[r2SCAN] BaCaFe [P2_1/m]: volume = 38.0 Å³/atom
[r2SCAN] Fe2Pd5Pt [I4/mmm]: volume = 14.4 Å³/atom
[GFN1-xTB (tight binding)] VCo3Si4 [R3]: volume = 11.9 Å³/atom
[Stillinger-Weber (force field)] Hg4SSe2Te [I-42m]: volume = 28.6 Å³/atom